DFT results

Negative charge carriers (e⁻) in Bi$_{2}$Ge$_{2}$O$_{7}$ (space group C2/m, monoclinic) was studied in HSE06 + spin-orbit coupling, where its Seebeck coefficient at 600 K (doping 1e+18 per cm³) equals -514 μV/K, its Seebeck coefficient at 600 K (doping 1e+19 per cm³) equals -318 μV/K, its Seebeck coefficient at 600 K (doping 1e+20 per cm³) equals -141 μV/K and its Seebeck coefficient at 600 K (doping 1e+21 per cm³) equals -40 μV/K.
Electrons in SrCa2N2 (space group P-3m1) was studied in r²SCAN + spin-orbit coupling, where its Seebeck coefficient at 600 K (doping 1e+18 per cm³) equals -655 μV/K, its Seebeck coefficient at 600 K (doping 1e+19 per cm³) equals -461 μV/K, its Seebeck coefficient at 600 K (doping 1e+20 per cm³) equals -288 μV/K and its Seebeck coefficient at 600 K (doping 1e+21 per cm³) equals -144 μV/K.
Free holes in Sr$_{2}$P$_{4}$O$_{12}$·6H$_{2}$O (space group P-1, triclinic) was studied in HSE06 + spin-orbit coupling (remark: The holes are so heavy that they may hop rather than move in bands, which the calculation assumes), where its Seebeck coefficient at 600 K (doping 1e+18 per cm³) equals 782 μV/K, its Seebeck coefficient at 600 K (doping 1e+19 per cm³) equals 583 μV/K, its Seebeck coefficient at 600 K (doping 1e+20 per cm³) equals 385 μV/K and its Seebeck coefficient at 600 K (doping 1e+21 per cm³) equals 190 μV/K.
Within r²SCAN + spin-orbit coupling, electron transport in Sr2IrNbO6 (space group C2/m) is found to have a Seebeck coefficient at 600 K (doping 1e+18 per cm³) of -676 μV/K, a Seebeck coefficient at 600 K (doping 1e+19 per cm³) of -478 μV/K, a Seebeck coefficient at 600 K (doping 1e+20 per cm³) of -281 μV/K and a Seebeck coefficient at 600 K (doping 1e+21 per cm³) of -100 μV/K.
Holes in LiBr·H2O (space group Cmcm) was studied in r²SCAN + spin-orbit coupling, where its Seebeck coefficient at 600 K (doping 1e+18 per cm³) equals 803 μV/K, its Seebeck coefficient at 600 K (doping 1e+19 per cm³) equals 605 μV/K, its Seebeck coefficient at 600 K (doping 1e+20 per cm³) equals 408 μV/K and its Seebeck coefficient at 600 K (doping 1e+21 per cm³) equals 217 μV/K.
Within r²SCAN + spin-orbit coupling, free holes in anti-CdCl2-type Cs$_{2}$O (space group R-3m, rhombohedral) is found to have a Seebeck coefficient at 600 K (doping 1e+18 per cm³) of 818 μV/K, a Seebeck coefficient at 600 K (doping 1e+19 per cm³) of 620 μV/K, a Seebeck coefficient at 600 K (doping 1e+20 per cm³) of 422 μV/K and a Seebeck coefficient at 600 K (doping 1e+21 per cm³) of 231 μV/K.
Within r²SCAN + spin-orbit coupling, free holes in MgZnS$_{2}$ (space group Pmn2$_{1}$, orthorhombic) is found to have a Seebeck coefficient at 600 K (doping 1e+18 per cm³) of 703 μV/K, a Seebeck coefficient at 600 K (doping 1e+19 per cm³) of 505 μV/K, a Seebeck coefficient at 600 K (doping 1e+20 per cm³) of 312 μV/K and a Seebeck coefficient at 600 K (doping 1e+21 per cm³) of 143 μV/K.
Within HSE06 + spin-orbit coupling, free holes in LaAuO$_{3}$ (space group Pbcm, orthorhombic) is found to have a Seebeck coefficient at 600 K (doping 1e+18 per cm³) of 758 μV/K, a Seebeck coefficient at 600 K (doping 1e+19 per cm³) of 559 μV/K, a Seebeck coefficient at 600 K (doping 1e+20 per cm³) of 361 μV/K and a Seebeck coefficient at 600 K (doping 1e+21 per cm³) of 166 μV/K.
Within r²SCAN + spin-orbit coupling, free holes in SO$_{3}$ (space group P2$_{1}$/c, monoclinic) is found to have a Seebeck coefficient at 600 K (doping 1e+18 per cm³) of 783 μV/K, a Seebeck coefficient at 600 K (doping 1e+19 per cm³) of 584 μV/K, a Seebeck coefficient at 600 K (doping 1e+20 per cm³) of 387 μV/K and a Seebeck coefficient at 600 K (doping 1e+21 per cm³) of 197 μV/K.
Electrons in LaYCu2O2Te2 (space group P4mm) was studied in HSE06 + spin-orbit coupling, where its Seebeck coefficient at 600 K (doping 1e+18 per cm³) equals -609 μV/K, its Seebeck coefficient at 600 K (doping 1e+19 per cm³) equals -411 μV/K, its Seebeck coefficient at 600 K (doping 1e+20 per cm³) equals -216 μV/K and its Seebeck coefficient at 600 K (doping 1e+21 per cm³) equals -69 μV/K.
Electrons in CuAu-ordered Ga2SbAs (space group P-4m2) was studied in HSE06 + spin-orbit coupling, where its Seebeck coefficient at 600 K (doping 1e+18 per cm³) equals -341 μV/K, its Seebeck coefficient at 600 K (doping 1e+19 per cm³) equals -195 μV/K and its Seebeck coefficient at 600 K (doping 1e+20 per cm³) equals -85 μV/K.
Within HSE06 + spin-orbit coupling, negative charge carriers (e⁻) in SrNb$_{6}$O$_{16}$ (space group Amm2, orthorhombic) is found to have a Seebeck coefficient at 600 K (doping 1e+18 per cm³) of -648 μV/K, a Seebeck coefficient at 600 K (doping 1e+19 per cm³) of -450 μV/K, a Seebeck coefficient at 600 K (doping 1e+20 per cm³) of -256 μV/K and a Seebeck coefficient at 600 K (doping 1e+21 per cm³) of -79 μV/K.
Free holes in Sr$_{3}$WN$_{4}$ (space group Pmn2$_{1}$, orthorhombic) was studied in r²SCAN + spin-orbit coupling, where its Seebeck coefficient at 600 K (doping 1e+18 per cm³) equals 736 μV/K, its Seebeck coefficient at 600 K (doping 1e+19 per cm³) equals 538 μV/K, its Seebeck coefficient at 600 K (doping 1e+20 per cm³) equals 343 μV/K and its Seebeck coefficient at 600 K (doping 1e+21 per cm³) equals 172 μV/K.
Within r²SCAN + spin-orbit coupling, holes in ZrCl4 (space group P2/c) is found to have a Seebeck coefficient at 600 K (doping 1e+18 per cm³) of 782 μV/K, a Seebeck coefficient at 600 K (doping 1e+19 per cm³) of 583 μV/K, a Seebeck coefficient at 600 K (doping 1e+20 per cm³) of 386 μV/K and a Seebeck coefficient at 600 K (doping 1e+21 per cm³) of 192 μV/K.
Electrons in Ir2ZnB2 (space group I4/mmm) was studied in r²SCAN + spin-orbit coupling (remark: The undoped crystal's own electrons and holes change the coefficient by 10 μV/K or more up to 10²¹ per cm³ at 300 K, up to 10²¹ at 600 K and up to 10²¹ at 900 K, and the second set's often at heavier doping and lower temperature too. Those values, of which some even have their sign reversed, hang on the overlap, and on giving electrons and holes the same relaxation time. r2SCAN can close a real gap. HSE06 gives these bands no gap), where its Seebeck coefficient at 600 K (doping 1e+18 per cm³) equals 8 μV/K, its Seebeck coefficient at 600 K (doping 1e+19 per cm³) equals 8 μV/K, its Seebeck coefficient at 600 K (doping 1e+20 per cm³) equals 6 μV/K and its Seebeck coefficient at 600 K (doping 1e+21 per cm³) equals -17 μV/K.
Free holes in ilmenite-type ZnSnO$_{3}$ (space group R-3, rhombohedral) was studied in r²SCAN + spin-orbit coupling, where its Seebeck coefficient at 600 K (doping 1e+18 per cm³) equals 866 μV/K, its Seebeck coefficient at 600 K (doping 1e+19 per cm³) equals 668 μV/K, its Seebeck coefficient at 600 K (doping 1e+20 per cm³) equals 469 μV/K and its Seebeck coefficient at 600 K (doping 1e+21 per cm³) equals 272 μV/K.